First-principles data

hafnium niobium nitride Hf6NbN8 (#225) | PBEsol | shear modulus: 176 GPa | Young's modulus: 430 GPa
1T-MoS2 (#164), (0001) surface plane | r²SCAN+rVV10 | work function: 5.32 eV; vs measured: MoS2 (phase not stated): work function 4.85 eV (effective work function of 2D material layer, surface not stated clean, KPFM)
Mn8Pd15Ge8O (#216) | a learned potential, on a structure that the potential relaxed and DFT didn't | volume by a learned potential, on a structure that it relaxed and DFT didn't: 14.55 Å³ per atom | formation energy by a learned potential, on a structure that it relaxed and DFT didn't: -0.511 eV per atom | energy above rivals by a learned potential, on a structure that it relaxed and DFT didn't: 94 meV per atom
Ti3BeGe4Sb2 (Cmcm), (010) surface | r2SCAN | work function: 5.32 eV
MgGa2SiP4 (I-42m), (102) surface | r2SCAN | surface energy: 0.89 J/m²
CrZr31O15N33 (P1) | r2SCAN | shear modulus: 95 GPa | Young's modulus: 247 GPa
NaSiTe2 (#114) | PBEsol | volume: 32.6 Å³ per atom
tantalum molybdenum oxide Ta12MoO33 (#5) | HSE06 | volume: 13.8 Å³ per atom